First-principles data

| Crystal | Symmetry | Theory | Remark | Result |
|---|---|---|---|---|
| H₈Ir₂O₆Th₅ | I4/mmm, tetragonal | r²SCAN+rVV10 | the magnetic order is undecided | largest atomic moment 0.04 μB; magnetisation 0.03 T; size of the spin polarisation at Fermi level 45 % |
| Mn₂Rh₂S₅ (manganese rhodium sulfide) | C2/m, monoclinic | r²SCAN+rVV10 | the magnetic order is undecided | largest atomic moment 4.27 μB; magnetisation 0.00 T; size of the spin polarisation at Fermi level 0.00 %; lead of parallel spins over the best other order -60 meV per magnetic atom |
| CrHf₄MnN₆Nb₂ | P4mm, tetragonal | r2SCAN | the magnetic order is undecided | largest atomic moment 2.70 μB; magnetisation 0.00 T; size of the spin polarisation at Fermi level 0.00 % |
| Cu₂GaO₄ (copper gallium oxide) | Imma, orthorhombic | r²SCAN+U+rVV10 | - | largest atomic moment 0.99 μB; magnetisation 0.00 T; lead of parallel spins over the best other order -1 meV per magnetic atom |
| usovite-type Ba₂CaCoF₁₄Fe₂ | - | r²SCAN+U | the magnetic order is undecided | largest atomic moment 4.05 μB; magnetisation 0.30 T; lead of parallel spins over the best other order -17 meV per magnetic atom |
| intermetallic MnCu₂ | P4/nmm, tetragonal | r2SCAN | - | largest atomic moment 3.70 μB; magnetisation 0.00 T; size of the spin polarisation at Fermi level 0.00 %; lead of parallel spins over the best other order -192 meV per magnetic atom |
| intermetallic HfMnZn₂ | Fm3̄m, cubic | r2SCAN | - | largest atomic moment 3.73 μB; magnetisation 0.61 T; size of the spin polarisation at Fermi level 28 %; lead of parallel spins over the best other order 11 meV per magnetic atom |
| FeHMnO₃ | Pbca, orthorhombic | r²SCAN+U+rVV10 | - | largest atomic moment 4.13 μB; magnetisation 0.00 T; lead of parallel spins over the best other order -95 meV per magnetic atom |